formula	space group	case	method	remark	result
ordered Hf0.75Ti0.25N	R-3m	+3% (0001) biaxial strain	optB88-vdW	-	DOS near E_F (about ±0.2 eV) 0.346 states/eV per atom; elastic strain energy 28.15 meV atom⁻¹; mean in-plane normal stress in the tension-positive convention 13.01 GPa
La2Rh2Li	P4/mbm	-	DFT-r2SCAN	-	DOS near E_F (about ±0.2 eV) 0.688 states/eV per atom
GeZnO2	P-4m2	on the lattice of CdZnO2	revTPSS	doubtful	DOS near E_F (about ±0.2 eV) 0.029 states/eV per atom
VMoSSe3	P3m1	on the lattice of WMoSSe3	DFT-PBE	doubtful	DOS near E_F (about ±0.2 eV) 0.109 states/eV per atom; degree of spin polarisation around E_F -37.26 %; largest on-site spin moment 1.258 Bohr magnetons
ZrTi4N5	I4/m	-	DFT-PBEsol	-	DOS near E_F (about ±0.2 eV) 0.407 states/eV per atom
InSb2P3	Imm2	keeping the InAl2P3 lattice	DFT-r2SCAN	-	DOS near E_F (about ±0.2 eV) 0.303 states/eV per atom
InNaO	P4/mmm	+2.25% biaxial strain in the (110) plane	DFT-PBE	-	DOS near E_F (about ±0.2 eV) 0.229 states/eV per atom; elastic strain energy 6.790 meV atom⁻¹; mean in-plane normal stress in the tension-positive convention 2.756 GPa
lithium indium lead oxide LiInPb2O6	Pmm2	-	WC	doubtful	DOS near E_F (about ±0.2 eV) 0.037 states/eV per atom
Sr-Hg-Tl-In compound Sr2Hg4TlIn	R-3m	ε_[0001] = -1.2%, uniaxial	DFT (LDA)	-	DOS near E_F (about ±0.2 eV) 0.481 states/eV per atom
Ni-Cu-Bi compound Ni3CuBi2	P-6m2	-	AM05	-	DOS near E_F (about ±0.2 eV) 0.622 states/eV per atom
W2MoGe3Si3	I4mm	-1% (001) biaxial strain	DFT-PBEsol	-	DOS near E_F (about ±0.2 eV) 0.194 states/eV per atom; elastic strain energy 4.397 meV atom⁻¹; mean in-plane normal stress in the tension-positive convention -4.807 GPa
β-titanium	-	-	DFT (LDA)	-	DOS near E_F (about ±0.2 eV) 2.009 states/eV per atom; ⟨v_F⟩ 3.254 10⁵ m/s
Ta3B2Si	P-3m1	on the lattice of Ta3C2Si	AM05	-	DOS near E_F (about ±0.2 eV) 0.574 states/eV per atom
zirconium tin sulfide ZrSnS4	P-4m2	-	DFT-PBEsol	doubtful	DOS near E_F (about ±0.2 eV) 0.118 states/eV per atom
palladium tantalum niobium sulfide PdTaNbS6	-	ultrathin sheet, both in-plane lattice constants changed by +2%	optB86b-vdW	-	DOS near E_F (about ±0.2 eV) 0.151 states/eV per atom
Zr-Cu compound ZrCu	P4/nmm	-	DFT-PBEsol	-	DOS near E_F (about ±0.2 eV) 0.591 states/eV per atom; ⟨v_F⟩ 4.728 10⁵ m/s
MoReS2Se2	P-6m2	-	optB88-vdW	-	DOS near E_F (about ±0.2 eV) 0.391 states/eV per atom
Pt-Zn-Al compound Pt3Zn3Al2	R3m	-	PW91	-	DOS near E_F (about ±0.2 eV) 0.289 states/eV per atom
γ-Nb4N3	I4/mmm	-	DFT-PBE	-	DOS near E_F (about ±0.2 eV) 0.393 states/eV per atom
Ta-Ru-Al compound TaRu2Al	P4/mmm	+0.75% [100]/[001] shear strain	DFT-r2SCAN	-	DOS near E_F (about ±0.2 eV) 0.204 states/eV per atom; ⟨v_F⟩ 5.008 10⁵ m/s; elastic strain energy 0.310 meV atom⁻¹; shear stress τ 0.899 GPa
hafnium platinum silicide HfPt3Si4	Pm	-	DFT-r2SCAN	-	DOS near E_F (about ±0.2 eV) 0.441 states/eV per atom
Ru-Ni compound RuNi	P4/mmm	keeping the RuIr lattice	DFT-PBE	-	DOS near E_F (about ±0.2 eV) 1.761 states/eV per atom; ⟨v_F⟩ 2.980 10⁵ m/s; largest on-site spin moment 0.000 Bohr magnetons
zinc ruthenium phosphide ZnRuP2	R3m	-	DFT-PBE	-	DOS near E_F (about ±0.2 eV) 0.702 states/eV per atom; ⟨v_F⟩ 3.853 10⁵ m/s
AlB3N2Sb2	Pmm2	-	DFT (LDA)	-	DOS near E_F (about ±0.2 eV) 0.325 states/eV per atom